MACE-MPA-0 (machine-learned potential) run on GeSiO4 [Cmmm], +2.4% uniaxial strain along [001], other dimensions held finished: energy relative to the unstrained cell = 8.884 meV/atom, uniaxial stress, positive in tension = 12.91 GPa
MACE-MPA-0 (machine-learned potential) run on L21 CrCo2Al, +1% equibiaxial strain in (111) finished: energy relative to the unstrained cell = 2.661 meV/atom, mean in-plane stress, positive in tension = 3.609 GPa
HSE06@PBE run on HfSnO4 [P4/mmm] finished: calculated band gap = 2.39 eV
DFT (PBE) run on zinc-blende gallium arsenide finished: shear modulus (Hill average) = 40.67 GPa, Young's modulus (Hill average) = 100.3 GPa, elastic constant C11 = 101.1 GPa, elastic constant C12 = 43.57 GPa, elastic constant C44 = 51.28 GPa [experiment: shear modulus = 48.8 GPa (zincblende, isotropic polycrystal average), Young's modulus = 116 GPa, C11 = 118.8 GPa (single crystal, 293 K, ultrasonic), C12 = 53.8 GPa (cubic, single crystal), C44 = 59.4 GPa (zincblende, single crystal, pure)]